Simulation summary

AlInO₄Zn (P2/m) by r2SCAN+rVV10 => formation energy per atom -2.35 eV per atom
Ba₄HfMg₂MnMo₂O₁₈Sr₂ (Immm) by r2SCAN+U => formation energy per atom -2.93 eV per atom
Hf₁₁LiRb₃Te₂₄ (P1̄) by r2SCAN+rVV10 => formation energy per atom -1.01 eV per atom
LiMg2AlTeSe3 (Pmn21) by r2SCAN+rVV10 => formation energy per atom -1.23 eV per atom
N₆Nb₅ (C2/m) by r2SCAN => formation energy per atom -1.22 eV per atom
B₅SiTi₃ (Cmcm) by r2SCAN => formation energy per atom -0.96 eV per atom
RbAu3Ga4 (P4/mmm) by r2SCAN+rVV10 => formation energy per atom -0.23 eV per atom
B₂Ho₂Os₇Sc (R3m) by r2SCAN => formation energy per atom -0.33 eV per atom